Computed values

When the (010) face of Bi₃AsSe₃ (space group P2₁/m) (4.2 Å thick film) is calculated with HSE12s, the calculated energy gap is 1.27 eV.
When TiCuAl₅ (space group R3m) is calculated with DFT (LDA), the near-Fermi-level density of states (DOS, window half-width ≈ 0.4 eV) is 0.575 states/eV per atom.
We ran DFT-PBEsol on the Pt_Ti defect (15-fold site) in Mn5Si3-type Ti₅Si₃ (1 out of 20) and found that its energy of substitution is 0.28 eV.
We ran DFT-r2SCAN on the (110) face of half-Heusler MgPdSb (11.1 Å thick film) and found that its γ_surf is 0.94 J m⁻².
When a neutral Nb vacancy in Ti2NbSn (space group Fm-3m) (32-atom cell) is calculated with DFT-r2SCAN, the average nearest-neighbor outward relaxation at the defect site is -0.040 Å and the maximum host-atom displacement Δr_max is 0.040 Å.
When Zr₃IrN (space group Cmcm) is calculated with DFT-PBEsol, the near-Fermi-level density of states (DOS, window half-width ≈ 0.4 eV) is 0.619 states/eV per atom.
We ran HSE03 on the (100) surface of Cu5Sn (space group Cmmm) (3.8 Å film) (remark: doubtful: it includes the strain energy of another functional's geometry) and found that its γ_surf is 1.10 J m⁻².
When the (112̄0) face of SrHSBr (space group P6₃mc) (7.0 Å thick film) is calculated with PET-OMAD-S (machine-learned potential), the γ_surf is 0.33 J m⁻².
When VCr₂Mn₃ (space group P4/mmm) is calculated with SCAN (remark: doubtful: a missing or small moment may come from starting with too little spin, or none), the near-Fermi-level density of states (DOS, window half-width ≈ 0.4 eV) is 1.178 states/eV per atom.
We ran DFT-PBEsol on Ag₅SF₄ (space group I4/m) and found that its unit-cell parameter a is 7.807 Å, its unit-cell edge length c is 4.862 Å, its ρ is 7.255 g/cc, its ⟨d_NN⟩ is 2.264 Å and its smallest interatomic separation is 2.225 Å.
When the neutral V_Zn defect (12-fold site) in CaZn₂ (space group P6₃/mmc) (supercell of 36 atoms, under zinc-rich conditions) is calculated with vdW-DF3-opt1 (remark: doubtful: it includes the strain energy of another functional's geometry), the energy of formation is 1.15 eV.
We ran vdW-DF-cx on the (101̄0) face of Mg₃Ir₂CuIn₃ (space group P6̄2m) (19.8 Å thick film) (remark: doubtful: it includes the strain energy of another functional's geometry) and found that its γ_surf is 1.57 J m⁻².